Calculated properties

HfPtO4 (I4_1md) | SG4 | electron band mass: 0.99 m₀
Bi2AlO4F (C2/m) | GGA-PBEsol | electron band mass: 0.71 m₀
BaZrSi2O7 (C2) | r²SCAN+D3(BJ) | electron band mass: 2.51 m₀
Sr2MgSe3 (P-3m1) | GLLB-SC | electron band mass: 0.43 m₀
Cd2HgZnTe4 (P-4m2) | GGA-PBEsol | electron band mass: 0.03 m₀
CdAlSbSe (R3m) | optB88-vdW | electron band mass: 0.07 m₀
AuS2I (C222_1) | GGA-PBEsol | electron band mass: 0.43 m₀
LiHfPdGa (F-43m) | GGA-PBEsol | electron band mass: 1.07 m₀
In2WO6 (P-31m) | HSE12+SOC (remark: doubtful) | electron band mass: 0.81 m₀
Ba2O8IBr3 (C2) | GGA-PBEsol | electron band mass: 0.65 m₀
MgHgZnCdTe4 (Cm) | DFT-LDA | electron band mass: 0.07 m₀
Li12Bi3Sb (Pm-3m) | r2SCAN meta-GGA | electron band mass: 0.34 m₀
Ag3TlBi2O6 (C2/m) | HSE06 hybrid DFT | electron band mass: 0.74 m₀
Ga3AlAs3Sb (R3m) | HSE06 hybrid DFT | electron band mass: 0.07 m₀
SrMgOTe (P63mc) | GGA-PBEsol | electron band mass: 0.27 m₀
Cs2Li2SSe (P4mm) | WC (remark: doubtful) | electron band mass: 0.60 m₀
Ca3Sn2PbTe6 (C2/m) | r2SCAN meta-GGA | electron band mass: 0.13 m₀
BaMgPH (P63mc) | TASK | electron band mass: 0.41 m₀
NaLi2Nb3O6 (Cm) | r²SCAN+D3(BJ)-ATM (remark: doubtful) | electron band mass: 1.58 m₀
AgGa3As2Se2 (P-4m2) | MS0 | electron band mass: 0.04 m₀
H5NI2 (Imm2) | r²SCAN+D3(BJ) | electron band mass: 0.35 m₀
MgHgZn2Te4 (I-4) | mTASK | electron band mass: 0.17 m₀
Fr2GeCl4 (I4/mmm) | HISS | electron band mass: 0.29 m₀
Li2BaSe2 (I4/mmm) | PBEsol+D3 | electron band mass: 0.41 m₀
Mg2Zn5S7 (R3m) | GGA-PBEsol | electron band mass: 0.19 m₀
Ca3AlGa2Si2TaO14 (C2) | r2SCAN meta-GGA | electron band mass: 0.94 m₀
Fr2TlInI6 (Fm-3m) | GGA-PBEsol | electron band mass: 0.22 m₀
Pb7SnTe8 (P4/mmm) | GGA-PBEsol (remark: doubtful: the gap is so narrow that the bands may be inverted) | electron band mass: 0.12 m₀
Rb4RuO4 (C2/m) | r2SCAN meta-GGA (remark: doubtful) | electron band mass: 4.13 m₀
In2ScAlO6 (R-3) | GGA-PBEsol | electron band mass: 0.33 m₀
LiZrRuAs (F-43m) | r2SCAN meta-GGA | electron band mass: 0.38 m₀
magnesium ditantalate (C2/m) | GGA-PBEsol (remark: doubtful) | electron band mass: 1.49 m₀